{"formula": "TlMgO6I", "sg": "P312, No. 149", "xc": "PBEsol", "ΔEf [eV per atom]": -1.11}